First-principles data

At the B3LYP-D4/C-PCM level, the second transition state in the aqueous cleavage of the Si-Si bond of SiF-Si at a corner of a ten-atom cage cut from silicon and capped with H, as on a (111) face (a cluster model of silicon) by water (helped by H3PO4) (3 further explicit waters, etchant at 1 mol/L, associative path; at this point: Si-Si breaks and 2 H transfers) shows a distance between the central Si and the leaving Si of 3.561 angstrom and an imaginary frequency (absolute value) of 70 cm^-1.